First-principles data

Li2MgGeS4 in I-4, gap: own, wavelength: 589, thickness: 500 by r2SCAN -> calculated optical absorption edge minus bandgap 0.24 eV, calculated Kane energy at the minimum direct band gap 0.07 eV, difference in optical absorption threshold between polarizations 0.08 eV, abs. coeff. (589 nm) 0.00 per μm, maximum theoretical power conversion efficiency (PCE) of a solar absorber layer 500 nm thick 0.9 %, refractive index at a wavelength of 589 nm 2.23
Hg₂Mo₂O₇ in P1̄ by r²SCAN with independent particles and HSE06's gap -> electronic contribution to the relative permittivity at the independent-particle level 4.88, Abbe number 15.7, difference in optical absorption threshold between polarizations 0.14 eV, abs. coeff. (589 nm) 0.00 per μm